[r2SCAN+rVV10] Zn4MgCl10 (R-3m): EST(h⁺) = 0.54 eV, STH level depth = 1.89 eV, hole polaron hopping barrier = 0.11 eV